DFT results

| Crystal | Symmetry | Functional | Result |
|---|---|---|---|
| Tl₄Se₂S | Cmcm | r²SCAN+rVV10 | average Bader charge of Tl 0.59 e; average Bader charge of Se -0.78 e; average Bader charge of S -0.81 e |
| EuGaTeO₆ | P312 | r²SCAN | average Bader charge of Eu 2.24 e; average Bader charge of Ga 2.02 e; average Bader charge of Te 3.45 e; average Bader charge of O -1.28 e |
| Lu₃TlC | Pm3̄m | r²SCAN | average Bader charge of Lu 1.56 e; average Bader charge of Tl -2.32 e; average Bader charge of C -2.36 e |
| Sc₆Fe₂Co | Immm | r²SCAN | average Bader charge of Sc 1.13 e; average Bader charge of Fe -2.02 e; average Bader charge of Co -2.76 e |